Computed values

Ba3SrSn2Te6 (Cm); DFT (PBEsol) (remark: doubtful); directionally averaged hole effective mass (harmonic mean) 0.478 m_e
Ga2LuN3 (Imm2); r2SCAN meta-GGA; directionally averaged hole effective mass (harmonic mean) 1.334 m_e
Zn2MgSe3 (Cm); r2SCAN+D3(BJ); directionally averaged hole effective mass (harmonic mean) 0.387 m_e; alloy formation enthalpy from the R3m parent compounds MgSe and ZnSe 14.41 meV atom⁻¹
Zn2CdMgTe4 (I-42m); DFT (PBEsol); directionally averaged hole effective mass (harmonic mean) 0.234 m_e; Voigt–Reuss–Hill shear modulus 17.04 GPa; isotropic Young's modulus in the Voigt–Reuss–Hill (VRH) scheme 45.25 GPa; C11 56.96 GPa; C12 36.19 GPa